According to r2SCAN+U, NiPtF6 [Fm-3m, no. 225] has a net magnetic moment of 0.0 μB per atom. In the lab, NiPtF6 (phase not stated) shows a saturation moment per atom of 0.138 μB (4.2 K). According to r2SCAN meta-GGA, La2Ni4CuB4 [C2/m, no. 12] has a mean Bader charge (La) of 1.48 e, a mean Bader charge (Ni) of -0.18 e, a mean Bader charge (Cu) of -0.26 e and a mean Bader charge (B) of -0.50 e.